Computed values

CaRh3Ge6 [Cmcm]; r2SCAN meta-GGA; mean imaginary part of the interband dielectric function from 800 to 2500 nm 27
HgInSBr [P3m1]; r2SCAN+rVV10; S quadrupolar coupling magnitude 9.16 MHz; highest zero-field quadrupole resonance frequency of the S nuclei 4.58 MHz; electric field gradient Vzz at Br 2.52 ×10²¹ V/m²; η of the EFG at Br 0.00; Br quadrupolar coupling magnitude 18.8 MHz; highest zero-field quadrupole resonance frequency of the Br nuclei 9.41 MHz
K₃YSb₂O₆ [P3̄m1]; r2SCAN meta-GGA; mean atomic volume 19 Å3/atom
Rh₂NbGa [I4/mmm]; r2SCAN meta-GGA; B0 231 GPa
Pd₄Pt₄Zn [I4/mmm]; r2SCAN meta-GGA; Drude plasma energy ħΩ_p 5.54 eV; root-mean-square Fermi velocity 3.93 ×10⁵ m/s; ρλ 7.61 ×10⁻¹⁶ Ω m²; minimum plasma frequency 5.53 eV; largest principal plasma frequency 5.54 eV; resistivity–mean free path product along the best axis 7.50 ×10⁻¹⁶ Ω m²
CsNaGa₂H₈ [R3̄]; r2SCAN meta-GGA; η of the EFG at Ga 0.00; Ga quadrupolar coupling magnitude 3.70 MHz; highest zero-field quadrupole resonance frequency of the Ga nuclei 1.85 MHz
RhTaO4 [I41md]; r2SCAN meta-GGA; electric field gradient Vzz at Rh 6.97 ×10²¹ V/m²; η of the EFG at Rh 0.90; electric field gradient Vzz at Ta 9.55 ×10²¹ V/m²; η of the EFG at Ta 0.60; Ta quadrupolar coupling magnitude 732 MHz; highest zero-field quadrupole resonance frequency of the Ta nuclei 151 MHz
Ta₅Ga₂Sn [I4/mcm]; r2SCAN meta-GGA; shortest Ga–Ga distance 2.56 Å; shortest Ta–Ga bond length 2.64 Å; shortest Ta–Sn bond length 2.82 Å